First-principles data

Formula  Space group  experiment  Functional  Remark  Energy of formation [eV per atom]
Hf4NbMo  Cmmm  -  DFT-HSE06  -  0.10
Ca2AuN  R-3m  -  DFT-PBEsol  -  -0.80
Ba2Zn3Ag  R-3m  -  DFT-HSE06  doubtful: it includes the strain energy of another functional's geometry  -0.10
Li3Ga  Fm-3m  -  r2SCAN+rVV10  doubtful: it includes the strain energy of another functional's geometry  -0.22
Ga4PAs3  R3m  -  DFT-HSE06  doubtful: it includes the strain energy of another functional's geometry  -0.47
LaPdCuGa  R3m  -  vdW-DF2  doubtful: it includes the strain energy of another functional's geometry  -0.47
Ga3BP4  R3m  -  DFT (LDA)  doubtful: it includes the strain energy of another functional's geometry  -0.24
Ag2CuAl  P2/m  -  DFT (LDA)  doubtful: it includes the strain energy of another functional's geometry  -0.05
CaAu2Ag2  I4/mmm  -  WC  doubtful: it includes the strain energy of another functional's geometry  -0.35
MoFeCoPb  F-43m  -  DFT-HSE06  doubtful  0.60
VTa5Pt2  P-4m2  -  MACE-MPA-0 (machine-learned potential)  -  -0.44
La2Pd2Ge  Immm  -  OFR2  -  -0.89
PtBiS  P213  -  DFT-PBEsol  -  -0.35
In5GaN6  P2/m  -  DFT (LDA)  -  -0.04
Mg3GeO  Imma  -  MACE-MPA-0 (machine-learned potential)  doubtful  -1.12
L12 Ni3Sn  -  Ni3Sn (LT, P63/mmc): formation enthalpy = -0.258 eV/atom (298 K, nominal composition Ni0.74Sn0.26, tin solution calorimetry)  DFT-r2SCAN  -  -0.13
RbZnAs  P-6m2  -  DFT-r2SCAN  -  -0.58
TaMnRu2  P4/mmm  -  optB86b-vdW  doubtful: it includes the strain energy of another functional's geometry  -0.21
CsRbNaIrCl6  F-43m  -  DFT (LDA)  doubtful: it includes the strain energy of another functional's geometry  -1.56
In2IBr  P-1  -  r2SCAN+D3(BJ)  doubtful: it relaxed to a cell whose proportions differ from the given one's by over 8%  -0.73
AgLaO2  P63/mmc  -  DFT-r2SCAN  -  -2.19
CuAu5  Cmmm  -  DFT (LDA)  doubtful: it includes the strain energy of another functional's geometry  0.01
In4PN2Sb  P-4m2  -  optB88-vdW  -  0.13
Ti2WRh3  P4/mmm  -  vdW-DF3-opt1  -  -0.54
VCu  Pmma  -  MS-B86bl  doubtful: it includes the strain energy of another functional's geometry  0.09
Sn5Pb4Si  R3m  -  DFT-r2SCAN  -  0.16
Ca2MnSeO6  I4/m  -  DFT-PBEsol  not the ground state  -1.98
BaMgRh2N2  P4/mmm  -  DFT-HSE06  -  -0.13
Pb2Se3S  Fmm2  -  DFT (LDA)  doubtful: it includes the strain energy of another functional's geometry  -0.32
In4GaAs5  I-4  -  mBEEF  -  -0.35
InGa2Al2P3Sb2  Cm  -  DFT (LDA)  doubtful: it includes the strain energy of another functional's geometry  -0.27
NbNi6Si  P-6m2  -  DFT-PBEsol  -  -0.34